DFT results

## (1 1 -1) Cs₄Re₆C₄N₄S₉ surface (P-1), outermost layer 2 N (out of CsN₂S₂), subsurface Cs (out of Cs₂S₂), 2 C, CsS₂ (out of Cs₂S₂), 2 S, 2 Re, CsS₂ (out of CsN₂S₂) and CsN₂S₂, from the bulk band edges
r2SCAN+rVV10 results
ionization energy: 5.05 eV

## (0 0 1) arsenic dioxide surface (Pnma), outermost layer 2 O (out of AsO₂), subsurface As, As (out of AsO₂), 2 O, 2 O, AsO₂, As, As and AsO₂, from the bulk band edges
hybrid DFT (HSE06) results
ionization energy: 8.41 eV

## (1 0 0) Ga₄CaO₇ surface (C2/c), outermost layer O, subsurface Ga, from the bulk band edges
hybrid DFT (HSE06) results
ionization energy: 8.04 eV

## Bi3TaO7 (C2221), (001) surface, ending in O over O and BiTa, from the bulk band edges
hybrid DFT (HSE06) results
ionization energy: 6.31 eV

## calcite CaCO3 (R-3c), (0001) surface, ending in half a plane of Ca over CO3, from the bulk band edges
hybrid DFT (HSE06) results
ionization energy: 6.75 eV

## (10-14) TmTlSe₂ surface (R-3m), outermost layer Se, subsurface TlTm, from the bulk band edges
hybrid DFT (HSE06) results
remark: 4f levels left out
ionization energy: 4.24 eV

## (1 1 0) In₂GeSe surface (I-42d), outermost layer In, subsurface GeSe, from the bulk band edges
r2SCAN+rVV10 results
ionization energy: 5.04 eV

## (1 2 -1) TaMnCa₂O₆ surface (P2₁/m), outermost layer a half-occupied layer of O, subsurface a half-occupied layer of O and 2 O, from the bulk band edges
r2SCAN+U results
ionization energy: 6.03 eV

## krauskopfite (BaSi₂O₄(OH)₂·2H₂O), (0 1 0) face, outermost layer H (out of O₂H), subsurface H, OH, O, H, SiOH, 2 O (out of O₂H) and BaO, from the bulk band edges
DFT (r2SCAN) results
ionization energy: 6.85 eV

## (1 0 0) barium metaniobate surface (Pmma), outermost layer a half-occupied layer of BaO, subsurface O, from the bulk band edges
hybrid DFT (HSE06) results
ionization energy: 6.47 eV

## (1 1 0) AlMg₂CuSe₄ surface (I-42m), outermost layer Mg₂Se₂, subsurface CuAlSe₂, from the bulk band edges
hybrid DFT (HSE06) results
ionization energy: 6.15 eV

## (1 1 0) Fe₂Sr₃O₅ surface (Cmmm), outermost layer a half-occupied layer of Sr, subsurface O, from the bulk band edges
r2SCAN+U results
ionization energy: 3.55 eV

## (0 0 1) NbGaSr₂O₆ surface (I4/m), outermost layer Sr₂O₂, subsurface GaNbO₄, from the bulk band edges
DFT (r2SCAN) results
ionization energy: 4.27 eV

## Ba3B6O11F2 (P21), (10-1) surface, ending in 3 O over O, from the bulk band edges
hybrid DFT (HSE06) results
ionization energy: 7.60 eV

## (1 0 -1) CrScY₂S₆ surface (P2₁/c), outermost layer S, subsurface S and S, from the bulk band edges
DFT (r2SCAN) results
ionization energy: 5.92 eV

## (0 1 0) Ga₁₀Ba₃GeO₂₀ surface (C2/m), outermost layer 2 O, subsurface 2 Ga, from the bulk band edges
DFT (r2SCAN) results
ionization energy: 7.50 eV

## Ge(SO3)2 (P21/c), (10-1) surface, ending in O over O, from the bulk band edges
DFT (r2SCAN) results
ionization energy: 8.78 eV

## (1 1 0) VY₃O₇ surface (C222₁), outermost layer O, subsurface 2 O, from the bulk band edges
hybrid DFT (HSE06) results
ionization energy: 7.37 eV

## CaCN2 (Pnma), (010) surface, ending in CaCN2 over CaCN2, from the bulk band edges
DFT (r2SCAN) results
ionization energy: 4.98 eV

## (10-11) hexagonal delafossite silver iron oxide surface, outermost layer a half-occupied layer of Fe, subsurface O, from the bulk band edges
hybrid DFT (HSE06) results
ionization energy: 5.33 eV

## (0 0 1) GdBa₂Cl₇ surface (P2₁/c), outermost layer Cl, subsurface Ba, Cl and Cl, from the bulk band edges
r2SCAN+rVV10 results
ionization energy: 6.94 eV

## (1 0 0) Ta₂MgN₄ surface (Cmcm), outermost layer 0.5 N (out of Ta2MgN4), subsurface MgTa2N3.5 (out of Ta2MgN4) and Ta2MgN4, from the bulk band edges
hybrid DFT (HSE06) results
ionization energy: 6.68 eV

## (0 1 0) lanthanum(III) molybdate surface (C2/c), outermost layer 2 O, subsurface 4 O, from the bulk band edges
hybrid DFT (HSE06) results
ionization energy: 8.84 eV

## (0 0 1) PbS₃ surface (P2₁/m), outermost layer S, subsurface S and S, from the bulk band edges
r2SCAN+rVV10 results
ionization energy: 5.00 eV

## AgCuInGaTe4 (I-4), (101) surface, ending in Te over Ga, from the bulk band edges
hybrid DFT (HSE06) results
ionization energy: 5.35 eV

## (1 1 0) rock-salt magnesium monosulfide surface, outermost layer MgS, subsurface MgS, from the bulk band edges
hybrid DFT (HSE06) results
ionization energy: 6.06 eV

## (1 1 2) SrSiAs₂O₈ surface (C2/m), outermost layer O, subsurface O and As, from the bulk band edges
DFT (r2SCAN) results
ionization energy: 8.58 eV

## Na3Fe(CO3)(PO4) (P21/m), (010) surface, ending in half a plane of Na over O, from the bulk band edges
r2SCAN+U results
ionization energy: 3.74 eV

## (0 1 0) MnZn₄Te₅ surface (Cm), outermost layer MnZn4Te5, subsurface MnZn4Te5, from the bulk band edges
r2SCAN+rVV10 results
ionization energy: 5.46 eV

## (1 0 -2) VMgBiO₅ surface (P2₁/c), outermost layer a half-occupied layer of O, subsurface a half-occupied layer of O and Mg, from the bulk band edges
hybrid DFT (HSE06) results
ionization energy: 8.24 eV

## MnGe2F6 (C2/c), (001) surface, ending in F over GeF2, from the bulk band edges
hybrid DFT (HSE06) results
ionization energy: 7.19 eV

## La4Ga6O15 (Ima2), (100) surface, ending in half a plane of O over GaO2, from the bulk band edges
hybrid DFT (HSE06) results
ionization energy: 6.60 eV